DFT results

formula & space group & method & remark & E_mix (ref. MgScRhPt and MgTiRhPt, both P-42m) [meV atom⁻¹] \\
\hline
Mg2ScTiRh2Pt2 & P-42m & PET-OMAD-S (machine-learned potential) & doubtful: the cell and its end members may not have kept one structure & 8.208 \\